First-principles data

crystal, space group, system, observed, theory, remark, result
Sc2Sn3Bi, I41/amd, "Sb substituting for Sn (next to 2 Bi, 6 Sc and 4 Sn), 1 in 12", -, LDA, -, DOS near EF (about ±0.4 eV) 0.469 states/eV per atom
tetragonal Y4SiSe3, I4/mmm, "(1 0 0)-oriented surface, 14.3 Å film", -, r2SCAN+SOC, -, DOS near EF (about ±0.2 eV) 0.381 states/eV per atom
orthorhombic Ta3Ag2, Fmmm, -, -, SevenNet-l3i5 (machine-learned potential), -, shear modulus (VRH average) 39.43 GPa; Hill-averaged Young's modulus 107.8 GPa; c11 171.3 GPa; c12 138.0 GPa; c13 116.9 GPa; c33 146.0 GPa
cubic CaCu7O12, Im-3, "neutral copper vacancy defect (6-fold site), 40-atom cell, from the pure elements", -, HSE06, doubtful: it includes the strain energy of another functional's geometry, formation enthalpy 4.2 eV
EuTiO3Cl, -, "(100) film, about 9 Å thick", -, r2SCAN, -, magnetic moment per atom 1.0 μ_B/atom
trigonal Hf2ZrSiC4, P3m1, "boron on the silicon site, 1 in 4", -, r2SCAN+D3(BJ)-ATM, -, energy of substitution 2.0 eV
akimotoite (MgSiO3), R-3, "silver on the silicon site, 1 in 8", "undoped MgSiO3 (enstatite, Pbca): band gap 8.8 eV (300 K, normal-incidence specular reflectance)", r2SCAN, -, calculated largest spacing between adjacent energy levels near the Fermi level 4.467 eV; calculated HOMO-LUMO gap 0.000 eV
tetragonal Nb4RhPt3, P4/mmm, "(1 1 0)-oriented surface, 9.9 Å film", -, HSE06, -, workfunction 4.3 eV
monoclinic GeBiSbSe4, Pm, -, -, r2SCAN+rVV10, -, hole effective mass (harmonic mean over directions) 0.286 m0; mixing energy relative to GeBi2Se4 and GeSb2Se4 in the R3m structure 0.681 meV/atom
cubic Ti6In2O, Fm-3m, -, -, PBEsol, -, incompressibility 138 GPa
hexagonal MgZr6Bi2, P-62m, "(10-10)-oriented surface, 13.5 Å film", -, PBEsol, -, workfunction 3.7 eV
tetragonal Ti2PtCu, P4/mmm, "neutral copper vacancy defect, 32-atom cell", -, PBEsol, -, DOS near EF (about ±0.4 eV) 1.111 states/eV per atom